First-principles data

(100)-oriented cubic perovskite strontium titanium oxide surface by r2SCAN+rVV10 => surface energy 1.59 J/m²
(110)-oriented zinc dinitrate surface [Pa-3, no. 205] by DFT-r2SCAN => surface energy 0.29 J/m²